Compound & Case & Theory & Remark & ⁷¹Ga QCC (C_Q) [MHz] \\
\hline
amorphous InGaZnO4 & Ga atom (bonded to 4 O at 1.80 to 1.92 Å), defect-free, quenched sample 3 & LAK on r²SCAN geometries & such values missed their lab check; a learned potential made the glass & -30.4 \\